Simulation summary

At the vdW-DF level, the (110) face of Pd2B (space group Pnnm, #58) (13.8 Å film) (remark: doubtful: it includes the strain energy of another functional's geometry) shows a surface formation energy of 1.25 J m-2.

According to LDA, a free-standing 2D crystal of Ga2SeS (space group R3m, #160) (4 layers) has a hole eff. mass (directional harmonic avg.) of 3.789 mₑ.

At the r2SCAN level, the neutral platinum vacancy in a sheet of PtTeCl2 (32-atom cell) (remark: doubtful) shows an ionization potential (IP) of 6.60 eV.

According to r2SCAN, the (110) face of Rh8Ni (space group I4/mmm, #139) (16.9 Å film) has a surface formation energy of 2.58 J m-2.

At the rev-vdW-DF2 level, Sn4SbP2 (space group R-3m) shows a D(E) averaged from about 0.4 eV below to about 0.4 eV above EF of 0.371 states/eV per atom.

According to r2SCAN0, ZnIrF6 (space group R-3) has a calculated highest occupied to lowest unoccupied eigenvalue gap of 3.350 eV and a highest spin moment of any atom of 0.655 Bohr magnetons.

According to HSEsol, the (110) surface of Ti2Nb3N5 (space group I4/mmm) (6.5 Å film) has a calculated Eg of 0.00 eV.

According to LDA, Ca2PdCuP2 (space group P-6m2) has a D(E) averaged from about 0.4 eV below to about 0.4 eV above EF of 0.363 states/eV per atom.

According to HSE06, the (001) face of Gd2SCl4 (space group C2/c, #15) (6.8 Å film) has a magnetic moment of 2.00 μB per atom.

At the r2SCAN+rVV10 level, MnGa12 (space group Im-3, #204) shows a D(E) averaged from about 0.4 eV below to about 0.4 eV above EF of 0.383 states/eV per atom, a spin polarisation of the electronic states near the Fermi level of -16.60 % and a highest spin moment of any atom of 3.491 Bohr magnetons.

At the HSEsol level, a (100) slab of Fe3Ir8 (about 8 Å thick ({510} on the underlying cubic axes)) (remark: doubtful) shows an E_vac − EF of 5.05 eV.

At the LDA level, the (001) face of Fe2Co3Pt4 (space group C2/m, #12) (22.5 Å film) (remark: doubtful: it includes the strain energy of another functional's geometry) shows a surface formation energy of 3.20 J m-2.

According to HSEsol, the (10-10) face of HfMoSi (space group P-62m, #189) (18.2 Å film) has a calculated Eg of 0.00 eV.

At the PBEsol level, the (010) face of Sr2FeTaO6 (space group P2_1/c, #14) (11.2 Å film) (remark: not the ground state) shows a magnetic moment of 0.50 μB per atom.

At the r2SCAN level, indium incorporated on the aluminum sublattice (site 2 of 3) in La2Au3AgAl4 (space group C222, #21) (1 in 12) shows an a-axis length of 6.319 Å, a cell parameter along the b axis of 6.331 Å, a unit-cell parameter c of 10.57 Å, an average distance from the dopant site to its 4 nearest neighbors of 2.744 Å and a ΔV/V (per-atom volumes) of 1.300 %.

According to HSE06, tin incorporated on the titanium sublattice in a sheet of TiZrTaSe6 (1 in 4) has a calculated largest Eg near the Fermi energy of 0.334 eV and a calculated highest occupied to lowest unoccupied eigenvalue gap of 0.000 eV.

According to PBEsol, NpNi2Ge2 (space group I4/mmm, #139) (remark: not the ground state) has an average volume per atom of 15.6 Å³/atom.

According to r2SCAN, Mo2Ni11PdZn2 (space group I4/mmm, #139) has an enthalpy of formation of -0.07 eV atom⁻¹.

At the optPBE-vdW level, Ni6GeTe2 (space group I4mm, #107) (remark: doubtful: it includes the strain energy of another functional's geometry) shows an enthalpy of formation of -0.14 eV atom⁻¹.

At the PBEsol level, LuNiGa2 (space group Cmcm, #63) shows a Debye temperature derived from elastic moduli of 338.2 K.

According to r2SCAN+D3(BJ), calcium incorporated on the tin sublattice (site 2 of 2) in tin disulfide (space group R-3m, #166) (1 in 12) has an a-axis length of 3.677 Å, a unit-cell parameter c of 53.54 Å and a ΔV/V (per-atom volumes) of 0.857 %.

At the evGW0@r2SCAN level, a free-standing 2D crystal of PbZnTe2 (space group P3m1, #156) (1 layer) shows a calculated Eg of 2.63 eV.

At the HSE06 level, the neutral tin vacancy (site 1 of 3) in SnSi3 (space group Pm, #6) (24-atom cell, Si-rich) (remark: doubtful: it includes the strain energy of another functional's geometry) shows a formation energy E_f of 1.66 eV.

At the vdW-DF-cx level, Cu2InSn (space group Pmc2_1, #26) shows a D(E) averaged from about 0.4 eV below to about 0.4 eV above EF of 0.336 states/eV per atom.

At the r2SCAN level, the (100) surface of RuCo2Ni3Al6 (space group P2/m) (12.1 Å film) (remark: doubtful) shows a surface formation energy of 2.14 J m-2.

At the r2SCAN level, the neutral tantalum vacancy in TiTa2VSi8 (space group C2, #5) (36-atom cell) shows a D(E) averaged from about 0.4 eV below to about 0.4 eV above EF of 0.376 states/eV per atom.

According to DD-r2SCANH, titanium incorporated on the silicon sublattice in nickel orthosilicate spinel (1 in 4) has a calculated largest Eg near the Fermi energy of 4.588 eV, a calculated highest occupied to lowest unoccupied eigenvalue gap of 4.588 eV, a net μ_spin per cell of 16 Bohr magnetons and a highest spin moment of any atom of 1.725 Bohr magnetons.

At the DD-r2SCANH level, chlorine incorporated on the oxygen sublattice (next to 1 Ge and 1 Si) in GeSiN2O (space group Pc, #7) (1 in 8) shows a calculated highest occupied to lowest unoccupied eigenvalue gap of 2.842 eV, a net μ_spin per cell of 1 Bohr magnetons and a highest spin moment of any atom of 0.371 Bohr magnetons.

According to r2SCAN, a free-standing 2D crystal of ThOHCl (space group R-3m, #166) (3 layers) has a conduction band minimum below the vacuum level of 3.82 eV.

At the rVV10 level, arsenic incorporated on the tellurium sublattice (site 5 of 5) in HfTi4Te10 (space group P-3m1, #164) (1 in 30) shows a D(E) averaged from about 0.4 eV below to about 0.4 eV above EF of 0.499 states/eV per atom.

At the r2SCAN+D3(BJ) level, the (11-20) face of Nb4AlC2As (space group P-6m2, #187) (8.0 Å film) shows a surface formation energy of 2.85 J m-2.

According to PBEsol, NaLiBeGeSe4 (space group I-4, #82) (remark: doubtful: the cell and its end members may not have kept one structure) has a ΔE_mix vs. I-4 Na2BeGeSe4 and I-4 Li2BeGeSe4 of 9.343 meV per atom.